r2SCAN + Boltzmann transport with a constant relaxation time predicts that Ca1 In1 [I4/mmm, tetragonal] (r2SCAN-relaxed structure) (remark: this method missed its lab check on Hall coefficients for a constant mean free path; a component's sign depends on the scattering that is assumed; so anisotropic that a polycrystal's value can lie far from the mean) has an ordinary Hall coefficient R0 at 295 K in a weak field parallel to a (negative for electron-like carriers) of 0.823 ×10⁻¹⁰ m³/C, a RH (ordinary, B → 0, B ∥ c, T = 295 K, negative if electron-like) of -0.630 ×10⁻¹⁰ m³/C and a direction-averaged ordinary low-field Hall coefficient RH at 295 K (negative for electrons) of 0.339 ×10⁻¹⁰ m³/C.
r2SCAN+rVV10 gives wurtzite Al₀.₆₇Sc₀.₃₃N with hafnium substituted on 6.25% of cation sites and a compensating cation-vacancy concentration of 2.08% of cation sites (relaxed lattice parameters and positions (zero stress), one Al₂₈Sc₁₆Hf₃N₄₈ SQS, no configurational averaging) a mean in-plane Born effective charge of Al (plane normal to c) of 2.67 e, a mean Z*33 of Al (3 ∥ c) of 2.78 e, a mean in-plane Born effective charge of Sc (plane normal to c) of 3.02 e, a mean Z*33 of Sc (3 ∥ c) of 3.33 e, a mean in-plane Born effective charge of Hf (plane normal to c) of 3.53 e and a mean Z*33 of Hf (3 ∥ c) of 4.34 e.
B2GP-PLYP-D3(BJ)//ωB97X-D3(BJ) gives the dissociative attachment process e + SnH₃(CF₃) → H + SnH₂(CF₃)⁻ in the gas phase (remark: not checked against measurements) a thermochemical threshold at 0 K of 0.55 eV.
ωB97X-D3(BJ) gives gaseous FeBr2(CO)4 (name: dibromotetracarbonyliron) an energy of zero-point vibrations of 0.994 eV.